Simulation summary

1. Hf$_2$ZrS$_3$Se$_3$ [Cm, #8], nanosheet, thickness of 2 layers: HSE06@PBE ionisation energy 6.2 eV
2. BaTiNi$_2$Sb$_2$ [R3m, #160]: DFT-PBE calculated E$_{gap}$ 0.0 eV
3. Mg$_2$Zn$_3$S$_5$ [R3m, #160], (11$\bar{2}$0) face, thickness t = 7.7 Å: PBE+D3(BJ) (remark: doubtful: it includes the strain energy of another functional's geometry) surface formation energy 0.7 J/m2
4. Mg2Si [Fm-3m], neutral Cu interstitial, 24-atom cell, Si-rich: DFT-PBEsol E$_{form}$ 0.7 eV
5. RuNi [R-3m], neutral Ni vacancy, 32-atom cell: DFT-r2SCAN density of states N(E) averaged over approximately E$_F$ ± 0.4 eV 1.299 states/eV per atom
6. CaAg [Cmcm], (010) surface, 17.1 Å film: DFT-PBE calculated E$_{gap}$ 0.0 eV
7. TiPtSi$_2$ [Pmc2$_1$, #26], (010) face, thickness t = 18.7 Å: DFT (LDA) WF 5.0 eV
8. NiAs-type SnCu, (10$\bar{1}$0) face, thickness t = 7.1 Å: DFT-r2SCAN WF 4.3 eV